{"formula": "Co(CH₂CHCH₂)(CO)₃* dissociation to Co(CO)₃* and CH₂CHCH₂* on the Si-terminated CoSi₂(111) surface at a precoverage of 6.1 Co nm⁻²", "case": "slab cell with a surface area of 1.49 nm²", "xc": "harmonic transition-state theory on rev-vdW-DF2", "remark": "this method missed its lab check on clean surfaces' barriers; a bond is so stretched that an adsorbate may be little more than its pieces; the barrier may be far too high, as the path may not begin at the reactant's lowest pose; a lower path, on which other bonds change too, may exist; only an estimate, as no saddle converged; may be too fast, as any rise to the separated fragments isn't counted", "200 °C forward rate constant, log10(k/s⁻¹)": 1.6, "300 °C forward rate constant, log10(k/s⁻¹)": 3.4, "400 °C forward rate constant, log10(k/s⁻¹)": 4.7}